Calculated properties

the aqueous reaction C6H5F3Si (SMILES F[Si](F)(F)c1ccccc1) + H2O → SiF3(OH) + C6H6 (SMILES c1ccccc1) (in pure water, 1 M undissociated molecules, continuum solvation only) was studied in r2SCAN-D4/SMD//B3LYP-D4 (remark: checked against only a few measurements), where its Gibbs energy of reaction at 25 °C equals -103.0 kJ/mol.
Within DLPNO-CCSD(T)/CBS//B3LYP-D4 plus ωB97M-V/SMD solvation, the aqueous reaction with reactants H2O2 and SiH2(OH)2 and products H2O and SiH(OH)3 (in pure water, 1 M undissociated molecules, continuum solvation only) (remark: checked against only a few measurements) is found to have a Gibbs energy of reaction at 25 °C of -460.8 kJ/mol.
Within DLPNO-CCSD(T)/CBS//B3LYP-D4 plus ωB97M-V/SMD solvation, the aqueous reaction SiF3(N(CH3)(SiH3)) + HF → SiH3(NHCH3) + SiF4 (undissociated molecules at 1 mol/L in pure water, no explicit solvent) (remark: checked against only a few measurements; the continuum hydrates HF too weakly) is found to have a Gibbs energy of reaction at 25 °C of -49.1 kJ/mol.
Within ωB97M-V/SMD//B3LYP-D4, the aqueous reaction with reactants S(O)2(OH)(OOH) and Si(OH)3(GeH3) and products H2SO4 and Si(OH)3(OGeH3) (in pure water, 1 M undissociated molecules, continuum solvation only) (remark: checked against only a few measurements) is found to have a Gibbs energy of reaction at 25 °C of -492.0 kJ/mol and an electronic energy of reaction of -498.9 kJ/mol.